Li2MgPdO4 (P2/m); r2SCAN meta-GGA; computed band-gap energy: 1.14 eV
Na2Li2P2S6 (No. 12); HSE06 hybrid DFT; computed band-gap energy: 3.69 eV
La5Ti4O15 (No. 14); r²SCAN+U; computed band-gap energy: 0.24 eV
C6H4BaN2O5 (No. 2); HSE06 hybrid DFT; computed band-gap energy: 4.45 eV
Mg3NpN4 (No. 139); r2SCAN meta-GGA; computed band-gap energy: 1.23 eV
Cs4SrU3O12 (No. 229); HSE06 hybrid DFT; computed band-gap energy: 3.66 eV
Ba7PdBi2O2 (No. 139); HSE06 hybrid DFT; computed band-gap energy: 0.00 eV
C6H16Cl6N4O4Re (No. 2); HSE06 hybrid DFT; computed band-gap energy: 3.11 eV
Mg6ZrS8 (No. 225); HSE06 hybrid DFT; computed band-gap energy: 3.00 eV
Rh2B (Pnma); r2SCAN meta-GGA; computed band-gap energy: 0.00 eV
Pd8Al2Sn (No. 71); r2SCAN meta-GGA; computed band-gap energy: 0.00 eV
KTlBr2 (P4/mmm); HSE06 hybrid DFT; computed band-gap energy: 3.06 eV